Simulation summary

compound & symmetry & system & functional & remark & result \\
\hline
CaCoSn & P4/nmm, No. 129 & - & r²SCAN+rVV10 & - & V/N 23 Å3/atom \\
Lu$_{0.75}$Bi$_{0.25}$VO$_{4}$ & I4$_{1}$/amd, No. 141 & random substitutional alloy & HSE06 hybrid DFT & - & calculated electronic band gap E$_{g}$ with SOC included 4.03 eV \\
B20 CoSi & P2$_{1}$3, No. 198 & neutral missing Si atom ($\mathrm{v_{Si}}$), Si-rich & r2SCAN meta-GGA & - & formation energy E$_{f}$ 2.3 eV \\
BaY$_{2}$Si$_{2}$O$_{7}$F$_{2}$ & P$\bar{1}$, No. 2 & self-trapped electron polaron & r2SCAN meta-GGA & - & polaron stabilization energy 0.59 eV; energy level below the conduction band minimum 1.74 eV; energy cost of the lattice distortion 1.15 eV; activation energy for hopping 0.35 eV \\
NbO$_{2}$(2 0 $\bar{1}$) surface & C2/m, No. 12 & NbO termination above O & r2SCAN meta-GGA & - & outward relaxation of surface O atoms relative to the slab center 0.06 Å; outward relaxation of surface Nb atoms relative to the slab center -0.45 Å \\
Ge$_{3}$N$_{4}$ & P31c, No. 159 & missing Ge atom ($\mathrm{v_{Ge}}$), 6c (0.09, 0.83, 0.3) & r²SCAN with HSE06 band edges & further charges may be stable & (3-/2-) level relative to the valence band maximum 2.90 eV; (3-/2-) level's depth below the conduction band minimum 0.89 eV; (4-/3-) level relative to the valence band maximum 3.03 eV; (4-/3-) level's depth below the conduction band minimum 0.77 eV \\
Ba$_{2}$MgGe$_{2}$O$_{7}$(1 0 1) surface & P$\bar{4}$2$_{1}$m, No. 113 & O (out of GeO) termination above Ba, 2 O, Ge (out of GeO) and MgO & r2SCAN meta-GGA & - & calculated E$_{g}$,surf 3.76 eV \\
Sr$_{2}$Ti$_{3}$O$_{8}$ & C2/m, No. 12 & substitutional Nb impurity at the Ti site ($\mathrm{Nb_{Ti}}$), 4h position, fractional coordinates 0, 0.27, 0.5 & HSE06 hybrid DFT & further charges may be stable & (0/+) level relative to the valence band maximum 3.74 eV; (0/+) level's depth below the conduction band minimum 0.75 eV \\
Fe$_{2}$VSn(1 1 0) surface & Fm$\bar{3}$m, No. 225 & Fe$_{2}$VSn termination above Fe$_{2}$VSn & r2SCAN meta-GGA & - & specific surface energy 1.6 J/m² \\
florenskyite (TiFeP) & - & (1 0 0) slab, half a plane of Ti termination above Fe & r2SCAN meta-GGA & - & work function φ 3.5 eV \\
B1 RbH & - & Rb self-interstitial ($\mathrm{Rb_{i}}$) & HSE06 hybrid DFT & - & (0/+) level relative to the valence band maximum 3.77 eV; (0/+) level's depth below the conduction band minimum 0.13 eV \\
NiAlTe & R3m & - & r²SCAN+rVV10 & - & formation enthalpy -0.5 eV/atom \\
RuPS(1 0 0) surface & P2$_{1}$/c, No. 14 & S termination above Ru, from the bulk band edges & HSE06 hybrid DFT & - & ionisation energy 6.0 eV \\
FeSbS & P2$_{1}$/c, No. 14 & substitutional N impurity at the S site ($\mathrm{N_{S}}$), Δμ at the growth limit of lowest defect ΔH$_{f}$ & r²SCAN with HSE06 band edges & further charges may be stable & formation energy (E$_{F}$ = E$_{g}$/2) 2.55 eV \\
monticellite (CaMgSiO$_{4}$) & Pnma, No. 62 & (1 0 0) slab, Ca termination above 2 O, from the bulk band edges & r2SCAN meta-GGA & - & ionisation energy 4.2 eV \\
ordered Cd$_{0.75}$Zn$_{0.25}$S & P$\bar{4}$3m, No. 215 & missing S atom ($\mathrm{v_{S}}$) & HSE06 hybrid DFT & - & (0/2+) level relative to the valence band maximum 1.34 eV; (0/2+) level's depth below the conduction band minimum 0.99 eV \\